We ran r2SCAN on GaAs (space group F-43m) doped with Zr to 1.4×10²¹ cm⁻³ (6.25% substitution of Ga) (neutral dopants in a periodic supercell, undoped r2SCAN lattice parameters, without SOC) (remark: not checked against measurements) and found that its share of the conduction band edge on Zr is 0.3 % and its spin splitting of the conduction band edge (minority minus majority) is 0.016 eV.